formula; space group; system; functional; remark; result
orthorhombic CaLaAuSSe2; Cmcm; at 6 gigapascals; HSE06 hybrid DFT; -; theoretical Eg^dir 1.976 eV
monoclinic Pb4Sn2S3Se3; Cm; (100) biaxial strain, ε = -0.5%; r2SCANh+SOC; -; theoretical Eg^dir 0.490 eV
cubic Ba3SiO; Pm-3m; -; DFT (PBEsol); -; compression modulus 43 GPa
Cu4N; Pm-3m; on the lattice of Co4N; r2SCAN meta-GGA; -; "mean distance to the closest neighbouring atom 2.008 Å; Cu-site bond distance averaged over the first neighbor shell 2.366 Å"
orthorhombic strontium molybdate(IV); Imma; under +6.75% shear between [100] and [001]; HSE06 hybrid DFT; -; "average DOS within approximately ±0.2 eV of the Fermi level 0.322 states/eV per atom; energy difference ΔE with respect to the unstrained lattice 18.34 meV atom⁻¹; shear stress component 6.465 GPa"
tetragonal LaMnSiN; P4/nmm; magnetic moments reversed on every other (001) plane; HSE12; -; theoretical E_gap 0.00 eV
tetragonal LiMnAs; P4/nmm; -; DFT (PBEsol); -; magnetic moment 0.00 Bohr magnetons per atom
tetragonal CaAu4In2; I4/mmm; (100) biaxial strain, ε = -3%; r2SCAN meta-GGA; doubtful; longest center-to-vertex distance in the Au coordination polyhedron 3.040 Å